Compound; Symmetry; System; Method; Result
ScPS4; P-1; -0.75% biaxial strain in the (001) plane; LDA; electron effective mass 0.96 m_e
tetragonal TiMoN₂; P4/mmm, tetragonal; -; AM05; "density of states within about 0.2 eV of the Fermi level 0.567 states/eV per atom; mean Fermi velocity 5.532 10⁵ m/s"
orthorhombic Mn₂Pd₃Au₃; Pmmm, orthorhombic; -; vdW-DF-cx; "density of states within about 0.2 eV of the Fermi level 0.206 states/eV per atom; spin polarisation near the Fermi level 57.77 %; largest spin moment on one atom 3.989 μB"
monoclinic Ge₅Si₇C₄; Pm, monoclinic; 15 GPa; PBEsol; density of states within about 0.4 eV of the Fermi level 0.132 states/eV per atom
Sr2SiPtO6; I4/m; on the lattice of Sr2TiPtO6; LDA; calculated band gap 0.00 eV
rhombohedral LiCa₂AgCl₆; R3, rhombohedral; 1 GPa; LAK; electron effective mass 0.51 m_e
TiPd2; I4/mmm; +3% uniaxial strain along [100], other dimensions held; TASK; calculated band gap 0.00 eV
Ti2NbCrC3; Cm; on the lattice of Ti2TaNbC3; r²SCAN; "density of states within about 0.2 eV of the Fermi level 0.387 states/eV per atom; spin polarisation near the Fermi level 10.79 %; largest spin moment on one atom 1.962 μB"
infinite-layer SrNiO₂; -; -; v2-sregTM; "density of states within about 0.2 eV of the Fermi level 0.513 states/eV per atom; mean Fermi velocity 2.433 10⁵ m/s; spin polarisation near the Fermi level -54.39 %; largest spin moment on one atom 0.495 μB"
CuWS4; P2/c; at 6 GPa; PBEsol; volume 15.5 Å³/atom
rhombohedral Y₅Ti₃N₈; R3̄m, rhombohedral; -; PET-MAD-S 1.6 (machine-learned potential); lowest optical phonon at the zone centre (negative if imaginary) 85.65 cm⁻¹
Fe4Cu3Pt2; Imm2; -; MACE-MPA-0 (machine-learned potential); volume 13.0 Å³/atom